Relaxed structures from a DFT study of C on In's site in InAl3As4 (P-43m)

They can include metastable forms and reference structures, such as a clean host or a free molecule. Learned potentials proposed many of the starting structures, and made any amorphous part.

A periodic cell (Al18As24CIn5, charge +1), relaxed in r2SCAN with forces of up to 0.20 eV/Å left:
48
Lattice="-5.7807 -5.7807 5.7807 -5.7807 5.7807 5.7807 -5.7807 0 -11.5614" pbc="T T T"
Al -8.599 0.094 -8.723
As -7.338 1.577 -7.231
Al -8.743 -2.958 -5.859
In -5.821 -0.004 -5.74
Al -8.752 2.993 -5.718
As -10.344 -4.541 -4.572
As -7.355 -1.583 -4.298
As -10.046 1.494 -4.272
As -13.109 -1.473 -4.222
Al -11.624 -2.967 -2.96
Al -11.5 2.998 -2.99
Al -8.668 -0.036 -2.887
Al -5.764 2.863 -2.872
Al -2.82 -0.045 -2.805
As -7.323 -4.314 -1.572
As -10.052 -1.604 -1.571
As -13.035 1.587 -1.597
As -4.314 -1.494 -1.5
As -7.288 1.474 -1.485
As -10.064 4.306 -1.496
As -16.112 -1.189 -1.224
In -11.545 -0.007 -0.101
Al -8.67 -2.95 -0.002
Al -8.67 2.889 -0.002
In -5.791 -0.006 0.091
As -1.225 -1.186 1.219
As -13.027 -1.491 1.492
As -10.052 1.473 1.481
As -7.272 4.307 1.487
As -10.016 -4.315 1.568
As -7.286 -1.601 1.565
As -4.308 1.59 1.593
Al -14.519 -0.041 2.798
Al -8.672 -0.036 2.883
Al -11.577 2.862 2.865
Al -5.715 -2.967 2.952
Al -5.841 3 2.986
As -4.225 -1.474 4.213
As -9.983 -1.586 4.29
As -7.292 1.493 4.267
As -7.001 -4.538 4.565
In -11.515 -0.004 5.729
Al -8.587 2.994 5.71
C -5.786 -5.761 5.779
In -5.776 0 5.775
Al -8.598 -2.958 5.856
As -9.998 1.576 7.225
Al -8.739 0.088 8.715

A periodic cell (Al18As24CIn5, charge -1), relaxed in r2SCAN:
48
Lattice="-5.7807 -5.7807 5.7807 -5.7807 5.7807 5.7807 -5.7807 0 -11.5614" pbc="T T T"
As -7.072 -1.286 -10.252
Al -8.586 0.021 -8.735
As -10.013 -1.483 -7.317
As -7.315 1.547 -7.266
C -11.555 -5.773 -5.767
Al -8.746 -2.958 -5.793
In -11.547 -0.001 -5.777
In -5.801 0.012 -5.761
Al -8.741 2.988 -5.786
As -10.258 -4.456 -4.476
As -7.329 -1.537 -4.281
As -10.042 1.525 -4.275
As -13.087 -1.481 -4.239
Al -11.569 -2.964 -2.967
Al -11.556 2.988 -2.972
Al -5.788 -2.881 -2.883
Al -8.67 0 -2.886
Al -14.516 0.022 -2.818
Al -2.794 0.024 -2.798
As -13.049 1.561 -1.554
As -7.306 -4.285 -1.53
As -10.061 -1.547 -1.55
As -4.258 -1.492 -1.498
As -7.271 1.502 -1.486
As -10.057 4.301 -1.504
As -16.035 -1.284 -1.298
Al -8.663 -2.89 0.005
In -11.563 0.003 -0.05
Al -8.663 2.911 0.006
In -5.753 -0.001 0.06
As -10.016 -4.284 1.541
As -13.06 -1.489 1.51
As -10.057 1.507 1.5
As -7.264 4.302 1.512
As -7.264 -1.545 1.558
As -4.272 1.556 1.566
Al -14.53 0.025 2.807
Al -11.538 -2.885 2.896
Al -8.658 -0.002 2.894
Al -5.753 -2.966 2.976
Al -5.766 2.986 2.983
As -9.992 -1.544 4.29
As -7.278 1.516 4.285
As -7.066 -4.462 4.492
Al -8.576 -2.963 5.808
In -11.517 0.007 5.766
Al -8.579 2.982 5.794
As -10.009 1.545 7.274

A periodic cell (Al18As24CIn5, atomic moments summing to 0.4 μB), relaxed in r2SCAN:
48
Lattice="-5.7807 -5.7807 5.7807 -5.7807 5.7807 5.7807 -5.7807 0 -11.5614" pbc="T T T"
Al -8.587 0.055 -8.744
As -7.329 1.559 -7.256
Al -8.745 -2.968 -5.841
In -5.809 0.002 -5.759
Al -8.75 2.985 -5.759
As -10.301 -4.505 -4.532
As -7.344 -1.567 -4.303
As -10.048 1.499 -4.283
As -13.105 -1.48 -4.235
Al -11.603 -2.973 -2.976
Al -11.526 2.992 -2.994
Al -8.667 -0.023 -2.897
Al -2.809 -0.021 -2.809
As -7.322 -4.306 -1.562
As -10.061 -1.581 -1.576
As -13.038 1.57 -1.59
As -4.292 -1.502 -1.511
As -7.274 1.484 -1.5
As -10.062 4.295 -1.503
In -11.556 -0.008 -0.088
Al -8.666 -2.919 -0.009
Al -8.663 2.891 -0.008
In -5.772 -0.009 0.062
As -1.258 -1.243 1.247
As -10.01 -4.304 1.545
As -13.046 -1.493 1.488
As -10.057 1.485 1.479
As -7.267 4.301 1.488
As -7.269 -1.581 1.557
As -4.289 1.568 1.568
Al -14.53 -0.019 2.794
Al -11.539 -2.903 2.887
Al -8.664 -0.023 2.877
Al -11.579 2.872 2.87
Al -5.728 -2.972 2.961
Al -5.804 2.988 2.973
As -4.222 -1.479 4.217
As -9.988 -1.568 4.281
As -7.283 1.498 4.264
As -7.037 -4.507 4.518
In -11.519 -0.001 5.737
Al -8.584 2.981 5.737
C -5.783 -5.77 5.777
Al -8.586 -2.964 5.822
In -5.774 -0.011 5.77
As -10.006 1.558 7.237
Al -8.743 0.055 8.723
As -10.291 -1.248 10.287

A periodic cell (Al36As48CIn11, charge +1), relaxed in r2SCAN with forces of up to 0.14 eV/Å left:
96
Lattice="5.7807 11.5614 5.7807 5.7807 5.7807 -11.5614 -5.7807 11.5614 -5.7807" pbc="T T T"
Al 0.069 14.541 -14.531
As 1.512 15.85 -13.048
C 5.781 5.796 -11.556
In -0.002 11.589 -11.555
In 0.011 17.371 -11.553
Al 2.89 20.231 -11.577
Al 2.966 8.609 -11.495
Al 2.903 14.462 -11.547
As 4.277 10.093 -10.054
As -1.497 15.857 -10.064
As 4.286 21.614 -10.064
As 1.508 13.094 -10.039
As 4.271 15.87 -10.047
As 1.519 18.869 -10.045
Al 5.727 8.606 -8.754
Al 2.967 5.859 -8.75
Al 2.888 11.584 -8.654
Al 0.008 14.492 -8.662
Al 5.777 14.471 -8.679
Al 5.8 20.24 -8.655
Al 2.913 23.145 -8.692
Al -0.035 8.711 -8.645
Al -2.971 11.637 -8.597
Al 2.886 17.363 -8.643
As 7.272 9.99 -7.355
As 4.307 24.702 -7.367
As 4.273 7.312 -7.276
As 1.501 10.076 -7.281
As -1.496 13.09 -7.292
As 4.276 13.102 -7.285
As 7.267 15.861 -7.28
As 4.259 18.893 -7.27
As 1.521 21.65 -7.288
As 1.493 15.876 -7.244
As 7.338 21.571 -7.243
Al 2.918 2.93 -5.817
In 0.008 5.807 -5.783
Al 2.901 8.712 -5.772
In 0.011 11.591 -5.774
In 5.833 11.589 -5.827
Al -2.974 14.385 -5.837
Al 2.893 14.477 -5.764
Al 8.757 14.546 -5.845
In 5.765 17.376 -5.773
Al -2.967 8.756 -5.712
In -0.045 17.369 -5.73
Al 2.863 20.258 -5.747
As -4.552 12.802 -4.553
As 10.342 16.131 -4.558
As 1.524 7.314 -4.274
As -1.483 10.069 -4.274
As 4.32 10.097 -4.289
As 1.515 13.089 -4.261
As 7.372 13.141 -4.314
As -1.575 15.771 -4.294
As 4.274 15.87 -4.26
As 7.258 18.884 -4.255
As 1.466 18.92 -4.188
As 4.202 21.671 -4.218
Al -2.959 11.515 -2.962
Al -2.866 5.756 -2.866
Al 2.909 5.802 -2.895
Al 0.016 8.683 -2.878
Al 5.796 8.696 -2.886
Al 2.918 11.582 -2.896
Al -0.019 14.45 -2.892
Al 5.813 14.478 -2.916
Al 2.87 17.365 -2.867
Al 0.066 2.827 -2.815
Al -0.064 20.328 -2.802
As -1.564 13.059 -1.564
As 7.345 15.891 -1.58
As 1.51 4.31 -1.506
As -1.509 7.307 -1.511
As 4.276 7.32 -1.504
As 1.516 10.089 -1.508
As 4.291 13.11 -1.521
As 1.496 15.834 -1.496
As -1.521 18.832 -1.522
As 4.198 18.921 -1.475
As 1.225 21.909 -1.219
In 0.004 5.813 0.001
Al 2.882 8.69 -0.002
In 0.003 11.587 0.003
In 5.787 11.594 -0.015
Al 2.905 14.459 0.018
In 0.001 17.353 0.002
As 1.515 7.305 1.516
As 4.281 10.081 1.487
As 7.308 13.103 1.476
As 1.523 18.829 1.523
As 1.567 13.068 1.567
As 4.318 15.789 1.555
Al 2.873 5.753 2.872
Al 2.966 11.523 2.967
As 4.556 12.809 4.557

A periodic cell (Al36As48CIn11, charge -1), relaxed in r2SCAN:
96
Lattice="5.7807 11.5614 5.7807 5.7807 5.7807 -11.5614 -5.7807 11.5614 -5.7807" pbc="T T T"
As 1.5 15.842 -13.075
Al 2.98 8.593 -11.559
Al 2.885 14.459 -11.566
In 0.002 17.36 -11.575
Al 2.895 20.231 -11.579
As 4.281 10.064 -10.058
As 1.505 13.071 -10.053
As -1.499 15.845 -10.068
As 4.277 15.846 -10.056
As 1.518 18.855 -10.052
As 4.286 21.611 -10.061
Al 5.787 8.594 -8.763
Al 5.767 26.093 -8.751
Al 2.893 11.56 -8.67
Al -0.006 14.454 -8.666
Al 5.795 14.465 -8.666
Al 2.891 17.344 -8.656
Al 0.009 20.239 -8.668
Al 5.806 20.236 -8.663
Al 2.905 23.128 -8.674
As 4.27 7.298 -7.307
As 7.275 10.012 -7.335
As 1.496 10.065 -7.283
As -1.527 13.078 -7.293
As 4.278 13.08 -7.29
As 1.492 15.849 -7.266
As 7.298 15.846 -7.275
As 4.272 18.867 -7.282
As 1.512 21.626 -7.282
As 7.335 21.58 -7.26
As 4.297 24.66 -7.325
Al 2.896 8.675 -5.787
In -0.013 11.579 -5.781
In 5.822 11.571 -5.805
Al -2.982 14.374 -5.775
Al 2.894 14.459 -5.773
Al 8.758 14.538 -5.76
In 5.793 17.359 -5.775
Al 2.885 20.238 -5.756
In 5.775 23.116 -5.789
In -0.023 17.351 -5.741
As -4.491 12.872 -4.491
As 10.257 16.055 -4.47
As 1.51 7.29 -4.276
As -1.512 10.063 -4.283
As 4.298 10.069 -4.29
As 1.511 13.074 -4.265
As 7.336 13.099 -4.291
As -1.552 15.792 -4.288
As 4.282 15.846 -4.272
As 7.295 18.861 -4.263
As 1.49 18.88 -4.227
As 4.234 21.644 -4.241
Al -2.979 11.566 -2.979
Al 8.749 17.332 -2.969
Al 2.894 5.779 -2.889
Al -0.004 8.679 -2.898
Al 2.907 11.563 -2.891
Al -0.016 14.451 -2.887
Al 5.806 14.458 -2.897
Al -2.88 17.327 -2.882
Al 2.891 17.349 -2.877
Al 5.766 20.236 -2.888
Al 0.008 2.811 -2.804
Al 0.022 20.319 -2.805
Al 2.813 23.112 -2.817
As 1.506 4.283 -1.502
As -1.512 7.295 -1.514
As 4.272 7.299 -1.503
As 1.507 10.065 -1.505
As -1.546 13.05 -1.548
As 4.281 13.086 -1.511
As 1.504 15.831 -1.497
As 7.322 15.865 -1.549
As -1.508 18.866 -1.509
As 4.24 18.88 -1.485
As 1.315 21.834 -1.31
In 0.002 5.792 0
Al 2.896 8.684 0.014
In 0.003 11.581 0.002
In 5.787 11.577 0.01
Al 2.9 14.455 0.024
Al 8.677 14.457 -0.019
In 5.776 17.334 -0.007
In 0.002 17.36 -0.001
Al 2.813 20.313 -0.016
C 0.002 23.112 0.003
As 1.519 7.288 1.518
As 4.288 10.065 1.514
As 1.548 13.052 1.547
As 7.303 13.079 1.507
As 1.512 18.858 1.508
As 4.306 15.796 1.552
Al 2.892 17.327 2.888
Al 2.983 11.569 2.981
As 4.495 12.876 4.491

A periodic cell (Al36As48CIn11, atomic moments summing to 0.5 μB), relaxed in r2SCAN:
96
Lattice="5.7807 11.5614 5.7807 5.7807 5.7807 -11.5614 -5.7807 11.5614 -5.7807" pbc="T T T"
As 1.255 18.623 -16.084
Al 0.026 14.544 -14.534
As 1.505 15.849 -13.061
C 5.778 5.793 -11.556
In -0.007 11.575 -11.563
Al 2.893 14.464 -11.555
In 0.007 17.368 -11.563
Al 2.892 20.234 -11.578
Al 2.972 8.604 -11.527
As 4.276 10.081 -10.055
As -1.5 15.854 -10.066
As 4.275 15.86 -10.051
As 4.287 21.616 -10.064
As 1.503 13.086 -10.046
As 1.519 18.866 -10.048
Al 2.971 5.815 -8.751
Al 5.755 8.602 -8.759
Al -0.026 8.695 -8.658
Al 2.888 11.576 -8.661
Al 0 14.479 -8.662
Al 5.787 14.471 -8.672
Al 5.802 20.241 -8.659
Al 2.909 23.14 -8.684
Al -2.971 11.594 -8.591
Al 2.888 17.355 -8.65
As 4.271 7.308 -7.29
As 7.273 10.004 -7.345
As 1.496 10.074 -7.282
As -1.51 13.088 -7.29
As 4.278 13.094 -7.288
As 1.492 15.867 -7.252
As 7.284 15.857 -7.278
As 4.265 18.881 -7.276
As 1.516 21.64 -7.286
As 7.336 21.579 -7.252
As 4.302 24.685 -7.348
Al 2.905 2.914 -5.808
In 0 5.791 -5.785
Al 2.899 8.699 -5.779
Al -2.971 8.76 -5.758
In -0.001 11.588 -5.775
In 5.83 11.584 -5.818
Al -2.98 14.381 -5.806
Al 2.893 14.47 -5.769
Al 8.76 14.547 -5.802
In 5.779 17.37 -5.773
Al 2.874 20.251 -5.753
In -0.036 17.363 -5.732
As 10.301 16.101 -4.517
As 1.515 7.306 -4.277
As -1.501 10.069 -4.278
As 4.311 10.088 -4.29
As 1.513 13.085 -4.262
As 7.354 13.125 -4.303
As -1.567 15.785 -4.29
As 4.277 15.86 -4.266
As 7.278 18.874 -4.258
As 1.478 18.903 -4.208
As 4.216 21.661 -4.229
Al -2.973 11.545 -2.972
Al -2.878 5.766 -2.88
Al 2.901 5.795 -2.893
Al 0.005 8.684 -2.889
Al 5.792 8.689 -2.887
Al 2.912 11.575 -2.893
Al -0.018 14.454 -2.89
Al 5.808 14.471 -2.906
Al -2.897 17.325 -2.896
Al 2.88 17.359 -2.872
Al 0.037 2.822 -2.807
Al -0.02 20.327 -2.802
As -1.557 13.057 -1.556
As 7.333 15.88 -1.565
As 1.508 4.301 -1.503
As -1.511 7.304 -1.511
As 4.273 7.313 -1.502
As 1.51 10.08 -1.508
As 4.286 13.099 -1.515
As 1.498 15.835 -1.496
As -1.516 18.852 -1.516
As 4.219 18.903 -1.48
As 1.267 21.875 -1.265
In 0.002 5.805 0.002
Al 2.889 8.691 0.006
In 0.002 11.587 0.002
In 5.788 11.588 -0.002
Al 2.901 14.459 0.021
In 0.001 17.359 -0.001
As 1.516 7.301 1.516
As 4.284 10.076 1.502
As 7.304 13.093 1.495
As 1.516 18.849 1.514
As 1.556 13.062 1.558
As 4.31 15.794 1.555
Al 2.975 11.549 2.975
As 4.524 12.846 4.525

A periodic cell (Al18As24CIn5, charge -1), relaxed in r2SCAN with forces of up to 0.12 eV/Å left:
48
Lattice="-5.7807 -5.7807 5.7807 -5.7807 5.7807 5.7807 -5.7807 0 -11.5614" pbc="T T T"
Al -8.626 -0.043 -8.695
As -7.363 1.562 -7.259
C -10.858 -5.069 -6.473
Al -8.732 -2.942 -5.836
In -5.804 0.036 -5.757
Al -8.782 2.993 -5.743
As -10.256 -4.465 -4.628
As -7.318 -1.529 -4.296
As -13.089 -1.474 -4.238
As -10.085 1.525 -4.246
Al -11.621 -3.003 -3.002
Al -11.657 2.968 -2.952
Al -5.795 -2.89 -2.9
Al -8.683 -0.018 -2.898
Al -5.756 2.86 -2.864
Al -2.78 -0.035 -2.764
As -7.332 -4.325 -1.576
As -10.057 -1.619 -1.579
As -4.287 -1.506 -1.471
As -13.055 1.518 -1.532
As -7.298 1.489 -1.482
As -10.102 4.292 -1.519
As -16.038 -1.147 -1.296
In -11.561 -0.049 -0.075
Al -8.653 -2.928 0.002
Al -8.708 2.896 -0.005
In -5.764 0.03 0.077
As -1.397 -1.342 1.375
As -13.04 -1.525 1.508
As -7.275 -1.542 1.533
As -10.072 1.465 1.49
As -7.297 4.273 1.498
As -9.987 -4.313 1.581
As -4.278 1.575 1.62
Al -14.555 -0.037 2.766
Al -8.659 -0.016 2.9
Al -5.734 -2.952 2.95
Al -5.816 3.005 3.011
As -9.972 -1.594 4.302
As -4.274 -1.478 4.268
As -7.318 1.528 4.301
As -6.934 -4.465 4.486
In -11.548 -0.04 5.736
In -5.789 0.012 5.783
Al -8.551 -2.993 5.851
Al -8.634 2.957 5.867
As -10.072 1.503 7.243
Al -8.742 0.048 8.715

A periodic cell (Al18As24CIn5, charge +1), relaxed in HSE06:
48
Lattice="-5.7807 -5.7807 5.7807 -5.7807 5.7807 5.7807 -5.7807 0 -11.5614" pbc="T T T"
Al -8.587 0.098 -8.732
As -7.341 1.578 -7.22
Al -8.746 -2.961 -5.871
In -5.827 -0.003 -5.735
Al -8.756 2.998 -5.711
As -10.339 -4.537 -4.568
As -7.359 -1.59 -4.304
As -10.051 1.486 -4.274
As -13.117 -1.456 -4.218
Al -11.638 -2.969 -2.966
Al -11.497 3.006 -2.996
Al -8.666 -0.038 -2.886
Al -5.761 2.861 -2.873
Al -2.818 -0.045 -2.804
As -7.327 -4.32 -1.57
As -10.061 -1.608 -1.577
As -13.024 1.588 -1.601
As -4.319 -1.489 -1.498
As -7.28 1.468 -1.481
As -10.071 4.307 -1.483
As -16.118 -1.191 -1.219
In -11.546 -0.008 -0.104
Al -8.669 -2.945 -0.002
Al -8.668 2.885 -0.001
In -5.79 -0.009 0.093
As -1.221 -1.185 1.208
As -13.017 -1.486 1.49
As -10.061 1.469 1.476
As -7.268 4.311 1.48
As -10.015 -4.32 1.562
As -7.274 -1.607 1.57
As -4.312 1.585 1.592
Al -14.524 -0.049 2.798
Al -8.673 -0.038 2.879
Al -11.58 2.861 2.867
Al -5.704 -2.972 2.962
Al -5.841 3.003 2.986
As -4.221 -1.458 4.21
As -9.98 -1.589 4.296
As -7.289 1.487 4.267
As -7.002 -4.539 4.568
In -11.513 -0.003 5.724
Al -8.585 2.996 5.708
C -5.78 -5.753 5.781
In -5.778 -0.004 5.775
Al -8.593 -2.96 5.864
As -10.001 1.575 7.216
Al -8.751 0.096 8.726

A periodic cell (Al18As24CIn5, net moment 1 μB), relaxed in HSE06 with forces of up to 0.11 eV/Å left:
48
Lattice="-5.7807 -5.7807 5.7807 -5.7807 5.7807 5.7807 -5.7807 0 -11.5614" pbc="T T T"
Al -8.584 0.05 -8.742
As -7.321 1.556 -7.253
Al -8.752 -2.969 -5.837
In -5.812 0 -5.756
Al -8.751 2.99 -5.766
As -10.308 -4.508 -4.535
As -7.339 -1.57 -4.306
As -10.05 1.503 -4.288
As -13.097 -1.478 -4.243
Al -11.597 -2.974 -2.977
Al -11.532 2.993 -2.994
Al -8.67 -0.026 -2.902
Al -5.765 2.874 -2.885
Al -2.801 -0.012 -2.808
As -7.313 -4.309 -1.567
As -10.058 -1.582 -1.566
As -13.045 1.568 -1.589
As -4.289 -1.493 -1.508
As -7.28 1.474 -1.491
As -10.067 4.304 -1.508
In -11.557 -0.006 -0.091
Al -8.665 -2.932 -0.008
Al -8.668 2.897 -0.009
In -5.771 -0.007 0.067
As -1.25 -1.235 1.246
As -10.022 -4.31 1.546
As -7.27 -1.579 1.549
As -13.04 -1.491 1.485
As -10.054 1.474 1.475
As -7.263 4.304 1.486
As -4.289 1.565 1.568
Al -14.53 -0.012 2.786
Al -8.662 -0.026 2.883
Al -11.569 2.873 2.867
Al -5.736 -2.979 2.957
Al -5.798 2.994 2.974
As -4.234 -1.481 4.218
As -9.993 -1.569 4.287
As -7.279 1.503 4.267
As -7.031 -4.509 4.525
In -11.518 0.002 5.734
Al -8.579 2.99 5.743
C -5.784 -5.767 5.778
Al -8.584 -2.969 5.82
In -5.773 -0.007 5.769
As -10.006 1.555 7.233
Al -8.748 0.045 8.723
As -10.3 -1.239 10.297

A periodic cell (Al18As24CIn5, charge -1), relaxed in HSE06:
48
Lattice="-5.7807 -5.7807 5.7807 -5.7807 5.7807 5.7807 -5.7807 0 -11.5614" pbc="T T T"
As -7.058 -1.284 -10.263
Al -8.575 0.016 -8.737
As -10.015 -1.48 -7.316
As -7.31 1.547 -7.259
C -11.557 -5.767 -5.771
Al -8.749 -2.965 -5.793
In -11.553 -0.004 -5.778
In -5.801 0.016 -5.756
Al -8.746 2.987 -5.785
As -10.263 -4.466 -4.48
As -7.321 -1.541 -4.291
As -10.054 1.518 -4.278
As -13.085 -1.481 -4.234
Al -11.566 -2.97 -2.967
Al -11.557 2.992 -2.968
Al -5.782 -2.883 -2.888
Al -8.668 -0.004 -2.893
Al -2.794 0.027 -2.794
As -13.05 1.557 -1.556
As -7.302 -4.286 -1.533
As -10.06 -1.547 -1.547
As -4.268 -1.485 -1.493
As -7.271 1.494 -1.484
As -10.06 4.311 -1.498
As -16.045 -1.282 -1.286
In -11.56 0.005 -0.052
Al -8.662 -2.896 0.006
Al -8.661 2.914 0.007
In -5.757 0.005 0.063
As -10.023 -4.288 1.544
As -13.057 -1.482 1.501
As -10.05 1.495 1.498
As -7.261 4.312 1.508
As -7.259 -1.547 1.557
As -4.268 1.557 1.566
Al -14.53 0.029 2.806
Al -11.545 -2.883 2.897
Al -8.652 -0.006 2.904
Al -5.755 -2.971 2.98
Al -5.763 2.994 2.978
As -10 -1.543 4.298
As -7.27 1.522 4.286
As -7.064 -4.467 4.495
Al -8.572 -2.963 5.804
In -11.521 0.013 5.76
Al -8.579 2.987 5.794
As -10.015 1.546 7.266
Al -8.747 0.018 8.747

A periodic cell (Al18As24CIn5, charge +1), relaxed in DD-RSH-CAM with forces of up to 0.11 eV/Å left:
48
Lattice="-5.7807 -5.7807 5.7807 -5.7807 5.7807 5.7807 -5.7807 0 -11.5614" pbc="T T T"
Al -8.584 0.097 -8.734
As -7.346 1.583 -7.222
Al -8.75 -2.964 -5.871
In -5.828 -0.002 -5.734
Al -8.758 3.001 -5.712
As -10.341 -4.538 -4.57
As -7.364 -1.595 -4.301
As -10.049 1.489 -4.271
As -13.122 -1.458 -4.212
Al -11.637 -2.973 -2.969
Al -11.499 3.009 -2.999
Al -8.666 -0.039 -2.887
Al -5.76 2.861 -2.873
Al -2.815 -0.043 -2.801
As -7.332 -4.317 -1.575
As -10.058 -1.615 -1.582
As -13.027 1.593 -1.606
As -4.317 -1.491 -1.5
As -7.282 1.471 -1.484
As -10.069 4.305 -1.486
As -16.119 -1.189 -1.217
In -11.546 -0.008 -0.107
Al -8.669 -2.946 -0.002
Al -8.668 2.886 -0.001
In -5.79 -0.009 0.097
As -1.22 -1.183 1.206
As -13.02 -1.488 1.493
As -10.058 1.472 1.479
As -7.27 4.309 1.483
As -10.01 -4.318 1.567
As -7.278 -1.613 1.576
As -4.309 1.591 1.598
Al -14.527 -0.048 2.795
Al -8.673 -0.039 2.88
Al -11.58 2.862 2.867
Al -5.705 -2.975 2.965
Al -5.84 3.006 2.989
As -4.216 -1.461 4.204
As -9.975 -1.595 4.294
As -7.292 1.49 4.264
As -7.001 -4.541 4.569
In -11.512 -0.002 5.723
Al -8.582 2.999 5.709
C -5.78 -5.752 5.781
In -5.778 -0.006 5.775
Al -8.59 -2.963 5.864
As -9.996 1.58 7.218
Al -8.754 0.095 8.729

A periodic cell (Al18As24CIn5, net moment 1 μB), relaxed in DD-RSH-CAM with forces of up to 0.16 eV/Å left:
48
Lattice="-5.7807 -5.7807 5.7807 -5.7807 5.7807 5.7807 -5.7807 0 -11.5614" pbc="T T T"
Al -8.582 0.049 -8.745
As -7.326 1.56 -7.255
Al -8.755 -2.972 -5.837
In -5.814 0.001 -5.755
Al -8.753 2.993 -5.767
As -10.31 -4.509 -4.538
As -7.344 -1.575 -4.304
As -10.048 1.506 -4.285
As -13.102 -1.481 -4.238
Al -11.597 -2.976 -2.98
Al -11.533 2.996 -2.997
Al -8.671 -0.027 -2.902
Al -5.765 2.874 -2.886
Al -2.798 -0.011 -2.805
As -7.317 -4.307 -1.571
As -10.055 -1.588 -1.572
As -13.048 1.573 -1.594
As -4.286 -1.495 -1.511
As -7.283 1.476 -1.494
As -10.065 4.302 -1.511
In -11.557 -0.006 -0.093
Al -8.665 -2.932 -0.008
Al -8.668 2.897 -0.009
In -5.77 -0.007 0.069
As -1.249 -1.232 1.244
As -13.043 -1.493 1.488
As -10.051 1.476 1.477
As -7.266 4.301 1.489
As -10.017 -4.308 1.551
As -7.273 -1.585 1.554
As -4.286 1.57 1.574
Al -14.533 -0.011 2.784
Al -8.662 -0.026 2.884
Al -11.569 2.874 2.867
Al -5.736 -2.981 2.96
Al -5.797 2.997 2.977
As -4.229 -1.483 4.213
As -9.988 -1.574 4.285
As -7.282 1.505 4.264
As -7.029 -4.511 4.527
In -11.517 0.003 5.733
Al -8.576 2.993 5.744
C -5.784 -5.766 5.778
Al -8.581 -2.971 5.82
In -5.773 -0.009 5.769
As -10.002 1.56 7.235
Al -8.751 0.045 8.726
As -10.301 -1.237 10.299

A periodic cell (Al18As24CIn5, charge -1), relaxed in DD-RSH-CAM with forces of up to 0.15 eV/Å left:
48
Lattice="-5.7807 -5.7807 5.7807 -5.7807 5.7807 5.7807 -5.7807 0 -11.5614" pbc="T T T"
As -7.056 -1.28 -10.266
Al -8.572 0.016 -8.74
As -10.01 -1.482 -7.321
As -7.314 1.551 -7.261
C -11.557 -5.767 -5.771
Al -8.751 -2.967 -5.794
In -11.553 -0.005 -5.778
In -5.802 0.017 -5.755
Al -8.748 2.989 -5.786
As -10.266 -4.468 -4.484
As -7.326 -1.546 -4.289
As -10.051 1.521 -4.275
As -13.09 -1.483 -4.229
Al -11.567 -2.972 -2.97
Al -11.557 2.994 -2.971
Al -5.782 -2.883 -2.888
Al -8.668 -0.005 -2.893
Al -2.791 0.027 -2.792
As -10.058 -1.552 -1.552
As -13.052 1.562 -1.561
As -7.306 -4.284 -1.538
As -4.264 -1.488 -1.495
As -7.274 1.496 -1.486
As -10.058 4.308 -1.501
As -16.048 -1.278 -1.283
In -11.561 0.005 -0.054
Al -8.662 -2.896 0.006
Al -8.661 2.914 0.007
In -5.757 0.005 0.065
As -10.018 -4.286 1.548
As -13.061 -1.485 1.504
As -10.047 1.498 1.501
As -7.263 4.31 1.511
As -7.262 -1.553 1.563
As -4.265 1.562 1.571
Al -14.533 0.029 2.803
Al -11.544 -2.882 2.896
Al -8.652 -0.006 2.904
Al -5.755 -2.973 2.983
Al -5.763 2.996 2.981
As -9.995 -1.548 4.296
As -7.272 1.526 4.283
As -7.061 -4.47 4.499
Al -8.57 -2.965 5.804
In -11.52 0.014 5.759
Al -8.576 2.99 5.795
As -10.011 1.55 7.268
Al -8.75 0.018 8.749
